| formula | system | method | remark | result |
|---|---|---|---|---|
| the aqueous cleavage of the In-O bond of In(OH)2(H2O)-OSn(OH)3 (a cluster model of an oxide of In, Ga, Zn or Sn, such as IGZO or ITO) by HCl | 3 further explicit waters, etchant at 1 mol/L, its parts already together, a path on which the metal first binds the new group | LC-ωPBE-D3(BJ)/SMD//B3LYP-D4 | this method missed its lab check; the metal has fewer neighbors than in many solids, so may react far more easily than its film; the metal may hold too few waters; ωB97M-V's barriers on metals are below measured ones; forms with a further bridge, which can be much lower, were left out | Gibbs energy barrier at 25 °C (largest rise from the reactants or any minimum reached first) 45.7 kJ/mol; log10 of the Eyring rate per bond in s⁻¹ (25 °C, 1 mol/L of preassociated etchant) 4.8 |
| cleavage of the Si–O bond in Si(CH$_{3}$)$_{2}$(OH)-OH, a molecular model of low-k organosilicate glass, by the HF$_{2}$⁻ ion in water | 3 further explicit waters, etchant at 1 mol/L, associative path | r²SCAN-D4/SMD//B3LYP-D4 | this method missed its lab check | Gibbs energy barrier at 25 °C (largest rise from the reactants or any minimum reached first) 62.4 kJ/mol; log10 of the Eyring rate per bond in s⁻¹ (25 °C, 1 mol/L of etchant) 1.9 |
| the aqueous cleavage of the Si-Si bond of Si(SiH3)F2-SiH3 (a cluster model of silicon) by H2F3⁻ | 3 further explicit waters, etchant at 1 mol/L, associative path | ωB97M-V/C-PCM//B3LYP-D4 | this method missed its lab check; rough, as its top isn't a saddle | Gibbs energy barrier at 25 °C (largest rise from the reactants or any minimum reached first) 69.2 kJ/mol; log10 of the Eyring rate per bond in s⁻¹ (25 °C, 1 mol/L of etchant) 0.7 |
| cleavage of the Si–Si bond in the Si cluster model Si(OH)$_{3}$-SiH$_{3}$ by HF in water | 2 further explicit waters, etchant at 1 mol/L, associative path | ωB97M-V/C-PCM//B3LYP-D4 | this method missed its lab check | Gibbs energy barrier at 25 °C (largest rise from the reactants or any minimum reached first) 96.6 kJ/mol; log10 of the Eyring rate per bond in s⁻¹ (25 °C, 1 mol/L of etchant) -4.1 |
| aqueous Sn(OH)$_{3}$-OSn(OH)$_{3}$ + HCl reaction (Sn–O cleavage, SnO$_{2}$ cluster model) | 3 further explicit waters, etchant at 1 mol/L, its parts already together, a path on which the metal first binds the new group | LC-ωPBE-D3(BJ)/SMD//B3LYP-D4 | this method missed its lab check; the metal has fewer neighbors than in many solids, so may react far more easily than its film; the metal may hold too few waters; ωB97M-V's barriers on metals are below measured ones; forms with a further bridge, which can be much lower, were left out | Gibbs energy barrier at 25 °C (largest rise from the reactants or any minimum reached first) 48.4 kJ/mol; log10 of the Eyring rate per bond in s⁻¹ (25 °C, 1 mol/L of preassociated etchant) 4.3 |
| aqueous cleavage of the B-O bond of [B(OH)3-OSiH3]⁻ (a cluster model of borosilicate glass) by H3PO4 | 3 further explicit waters, etchant at 1 mol/L, dissociative path | PBE0-D3(BJ)/SMD//B3LYP-D4 | this method missed its lab check | Gibbs energy barrier at 25 °C (largest rise from the reactants or any minimum reached first) 43.2 kJ/mol; log10 of the Eyring rate per bond in s⁻¹ (25 °C, 1 mol/L of etchant) 5.2 |
| the aqueous cleavage of the Si-O bond of Si(CH2Cl)(OH)2-OSiH3 (a cluster model of a low-k film or a silane's monolayer) by HF with H3O⁺ | 3 further explicit waters, etchant at 1 mol/L, its parts already together, a second alternative to the lowest path found, associative path | r²SCAN-D4/SMD//B3LYP-D4 | this method missed its lab check; the vibrations don't confirm a saddle | Gibbs energy barrier at 25 °C (largest rise from the reactants or any minimum reached first) 75.2 kJ/mol |
| the aqueous cleavage of the Si-Ge bond of SiH2(GeH3)-GeH3 (a cluster model of SiGe) by HCl | 3 further explicit waters, etchant at 1 mol/L, its parts already together, direct path with no adduct | ωB97M-V/SMD//B3LYP-D4 | this method missed its lab check; rough, as its top isn't a saddle; ωB97M-V's barriers for Ge and SiGe are far above those from measured etch rates | Gibbs energy barrier at 25 °C (largest rise from the reactants or any minimum reached first) 111.2 kJ/mol; log10 of the Eyring rate per bond in s⁻¹ (25 °C, 1 mol/L of preassociated etchant) -6.7 |
| aqueous cleavage of the Si-O bond of Si(CH3)3-OSi(OH)3 (a cluster model of a silylated oxide or low-k film) by H3PO4 | 3 further explicit waters, etchant at 1 mol/L, direct path with no adduct | ωB97M-V/SMD//B3LYP-D4 | this method missed its lab check | Gibbs energy barrier at 25 °C (largest rise from the reactants or any minimum reached first) 102.8 kJ/mol; log10 of the Eyring rate per bond in s⁻¹ (25 °C, 1 mol/L of etchant) -5.2; log10 of the second-order Eyring rate constant per bond in L mol⁻¹ s⁻¹ (25 °C, dilute limit) -5.2 |
| SiH$_{2}$(OH)-Ge(GeH$_{3}$)$_{3}$ + CH3C(O)OOH reaction in water (Si-Ge bond oxidation, cluster model of SiGe) | 3 further explicit waters, etchant at 1 mol/L, multistep oxidation | r²SCAN-D4/SMD//B3LYP-D4 | this method missed its lab check; ωB97M-V's barriers for Ge and SiGe are far above those from measured etch rates | Gibbs energy barrier at 25 °C (largest rise from the reactants or any minimum reached first) 56.6 kJ/mol; log10 of the Eyring rate per bond in s⁻¹ (25 °C, 1 mol/L of etchant) 2.9 |
| aqueous Si(OSiH$_{3}$)(OH)$_{2}$-OSiH$_{3}$ + HF reaction (Si–O cleavage, SiO$_{2}$ cluster model) | 4 further explicit waters, etchant at 1 mol/L, associative path | LC-ωPBE-D3(BJ)/SMD//B3LYP-D4 | this method missed its lab check | Gibbs energy barrier at 25 °C (largest rise from the reactants or any minimum reached first) 64.1 kJ/mol; log10 of the Eyring rate per bond in s⁻¹ (25 °C, 1 mol/L of etchant) 1.6 |
| aqueous-phase hydrolytic cleavage of the Si–Cl bond of SiCl$_{3}$-Cl with H$_{3}$O⁺ as the acid | 3 further explicit waters, etchant at 1 mol/L, associative path | DLPNO-CCSD(T)/CBS//B3LYP-D4 plus ωB97M-V/SMD solvation | this method missed its lab check; probably too high, as the hydronium must stay beside the bond | Gibbs energy barrier at 25 °C (largest rise from the reactants or any minimum reached first) 90.3 kJ/mol; log10 of the Eyring rate per bond in s⁻¹ (25 °C, 1 mol/L of etchant) -3.0 |
| aqueous cleavage of the Si-Si bond of SiH-Si across the dimer of a nine-atom cage cut from Si(100) and capped with H (a cluster model of silicon) by F⁻ | 3 further explicit waters, etchant at 1 mol/L, associative path | PBE0-D3(BJ)/SMD//B3LYP-D4 | this method missed its lab check | Gibbs energy barrier at 25 °C (largest rise from the reactants or any minimum reached first) 92.4 kJ/mol; log10 of the Eyring rate per bond in s⁻¹ (25 °C, 1 mol/L of etchant) -3.4 |
| aqueous cleavage of the Si-O bond of Si(CH2NH2)(OH)2-OSiH3 (a cluster model of a low-k film or a silane's monolayer) by OH⁻ | 3 further explicit waters, etchant at 1 mol/L, associative path | PBE0-D3(BJ)/SMD//B3LYP-D4 | this method missed its lab check | Gibbs energy barrier at 25 °C (largest rise from the reactants or any minimum reached first) 64.4 kJ/mol; log10 of the Eyring rate per bond in s⁻¹ (25 °C, 1 mol/L of etchant) 1.5 |
| the aqueous cleavage of the Si-O bond of Si(CH=CH2)(OH)2-OSiH3 (a cluster model of a low-k film or a silane's monolayer) by H3PO4 | 3 further explicit waters, etchant at 1 mol/L, associative path | LC-ωPBE-D3(BJ)/SMD//B3LYP-D4 | this method missed its lab check | Gibbs energy barrier at 25 °C (largest rise from the reactants or any minimum reached first) 80.7 kJ/mol; log10 of the Eyring rate per bond in s⁻¹ (25 °C, 1 mol/L of etchant) -1.3 |
| splitting of Si(GeH$_{3}$)(OH)$_{2}$-GeH$_{3}$ (model cluster for SiGe) at its Si–Ge bond by aqueous HF with two etchant molecules taking part | 3 further explicit waters, etchant at 1 mol/L, its parts already together, associative path | ωB97M-V/C-PCM//B3LYP-D4 | this method missed its lab check; ωB97M-V's barriers for Ge and SiGe are far above those from measured etch rates | Gibbs energy barrier at 25 °C (largest rise from the reactants or any minimum reached first) 72.0 kJ/mol; log10 of the Eyring rate per bond in s⁻¹ (25 °C, 1 mol/L of preassociated etchant) 0.2 |